When the gas-phase reaction BMe2(nPr) → BMe2 + nPr is calculated with PBE0-D3(BJ), the initial-state B-C bond length for the ligand that is lost is 1.571 Å, the Wiberg-Mayer bond order to the leaving group (total) is 1.01, the reciprocal of the compliance constant of the bond that breaks is 360 N/m, the Σq_Bader over the atoms of the leaving ligand, reactant state is -0.66 e and the non-ZPE-corrected dissociation energy to fragments in their unrelaxed geometries is 470 kJ/mol.
When the gas-phase reaction BMe2(nBu) → BMe2 + nBu is calculated with PBE0-D3(BJ), the initial-state B-C bond length for the ligand that is lost is 1.571 Å, the Wiberg-Mayer bond order to the leaving group (total) is 1.01, the reciprocal of the compliance constant of the bond that breaks is 361 N/m, the Σq_Bader over the atoms of the leaving ligand, reactant state is -0.66 e and the non-ZPE-corrected dissociation energy to fragments in their unrelaxed geometries is 471 kJ/mol.
We ran PBE0-D3(BJ) on the gas-phase reaction BMe2(acac) → BMe(acac) + Me (acac: acetylacetonato) and found that its initial-state B-C bond length for the ligand that is lost is 1.600 Å, its Wiberg-Mayer bond order to the leaving group (total) is 0.95, its reciprocal of the compliance constant of the bond that breaks is 328 N/m, its Σq_Bader over the atoms of the leaving ligand, reactant state is -0.67 e and its non-ZPE-corrected dissociation energy to fragments in their unrelaxed geometries is 470 kJ/mol.